| compound | symmetry | functional | bulk modulus B0 [GPa] |
|---|---|---|---|
| Ti2CrN | P-3m1 | r²SCAN | 133 |